crystal; space group; theory; onset of direct absorption at 1 per μm [eV]; theoretical onset above band gap [eV]; onset of direct absorption at 10 per μm [eV]; direct absorption at 589 nm [per μm]; efficiency of an ideal solar cell 0.5 μm thick by direct absorption [%]
C8H10Ag2N6O4S; C2/c, monoclinic; r2SCAN+rVV10 shifted to the HSE06 gap; 3.60; 0.03; 3.99; 0.00; 0.8
Tutton salt Cs2Cr(SO4)2·6H2O; -; r2SCAN+U shifted to the HSE06 gap; 6.17; 2.20; 9.15; 0.00; 0.0